Computed values

monoclinic Cs2CuPuI6 (C2/m, monoclinic) was studied in r2SCAN+U, where its occupied Pu 5f band center relative to the valence band maximum equals -1.19 eV, its per-atom electron population of the occupied I(5p) states equals 5.4 and its occupied I 5p band center relative to the valence band maximum equals -2.01 eV.
monoclinic Ce(SH)2Cl (P21/m, monoclinic) was studied in r²SCAN, where its occupied S 3p band center relative to the valence band maximum equals -3.33 eV, its per-atom electron population of the occupied Cl(3p) states equals 5.4 and its occupied Cl 3p band center relative to the valence band maximum equals -3.98 eV.
Within r2SCAN+rVV10, BaAg2SiSe2S2 (C2) is found to have an occupied Se 4p band center relative to the valence band maximum of -3.48 eV, a per-atom electron population of the occupied S(3p) states of 4.9 and an occupied S 3p band center relative to the valence band maximum of -3.93 eV.
Within r2SCAN+rVV10, tetragonal Rb2TlMg2Br7 (I4/mmm, tetragonal) is found to have an occupied Br 4p band center relative to the valence band maximum of -1.38 eV.
monoclinic Cs3Tl2InCl6 (C2/m, monoclinic) was studied in r2SCAN+rVV10, where its occupied In 5s band center relative to the valence band maximum equals -1.89 eV, its per-atom electron population of the occupied In(5p) states equals 0.7, its per-atom electron population of the occupied Cl(3p) states equals 5.6 and its occupied Cl 3p band center relative to the valence band maximum equals -2.03 eV.
Within r²SCAN, orthorhombic FeUSe3 (Cmcm, orthorhombic) is found to have an occupied Se 4p band center relative to the valence band maximum of -3.08 eV.
Within r2SCAN+rVV10, orthorhombic Ba5Sn2As6 (Pbam, orthorhombic) is found to have an occupied As 4s band center relative to the valence band maximum of -9.83 eV, a per-atom electron population of the occupied As(4p) states of 4.4 and an occupied As 4p band center relative to the valence band maximum of -1.64 eV.
rhombohedral UHSBr (R3m, rhombohedral) was studied in r2SCAN+rVV10, where its occupied S 3p band center relative to the valence band maximum equals -2.40 eV, its per-atom electron population of the occupied Br(4p) states equals 5.1 and its occupied Br 4p band center relative to the valence band maximum equals -3.79 eV.
Within r2SCAN+U, Cs2PuI2Cl4 (C2/m) is found to have an occupied I 5p band center relative to the valence band maximum of -0.62 eV, a per-atom electron population of the occupied Cl(3p) states of 5.4 and an occupied Cl 3p band center relative to the valence band maximum of -1.97 eV.
K2SnGeCl6 (R3) was studied in r2SCAN+rVV10, where its occupied Ge 4s band center relative to the valence band maximum equals -6.36 eV, its per-atom electron population of the occupied Ge(4p) states equals 1.6, its per-atom electron population of the occupied Cl(3p) states equals 5.5 and its occupied Cl 3p band center relative to the valence band maximum equals -3.29 eV.
Within r2SCAN+rVV10, K2LaInBr6 (P21/c) is found to have an occupied In 5s band center relative to the valence band maximum of -2.21 eV, a per-atom electron population of the occupied In(5p) states of 0.9, a per-atom electron population of the occupied Br(4p) states of 5.5 and an occupied Br 4p band center relative to the valence band maximum of -2.24 eV.
Within r2SCAN+rVV10, Ba2ZnSi2S7 (C2/c) is found to have an occupied S 3p band center relative to the valence band maximum of -1.90 eV.
K2ZrTeSe2 (Cmcm) was studied in r2SCAN+rVV10, where its occupied Te 5p band center relative to the valence band maximum equals -1.34 eV, its per-atom electron population of the occupied Se(4p) states equals 4.8 and its occupied Se 4p band center relative to the valence band maximum equals -2.39 eV.
Within r2SCAN+rVV10, monoclinic indium(III) telluride (In2Te3) (C2/m, monoclinic) is found to have an occupied Te 5p band center relative to the valence band maximum of -2.17 eV.
Within r²SCAN, chalcopyrite cadmium silicon arsenide (I-42d, tetragonal) is found to have an occupied As 4p band center relative to the valence band maximum of -2.79 eV.
tetragonal Tl4TeCl2 (I-42d, tetragonal) was studied in r2SCAN+rVV10, where its occupied Te 5p band center relative to the valence band maximum equals -1.48 eV, its per-atom electron population of the occupied Cl(3p) states equals 5.4 and its occupied Cl 3p band center relative to the valence band maximum equals -3.17 eV.